At the r2SCAN level, triclinic CaGe₂O₅ shows a formation energy of -2.32 eV per atom.
According to r2SCAN, Cd3Mg5Se4Te4 (R3m) has a formation energy of -1.01 eV per atom.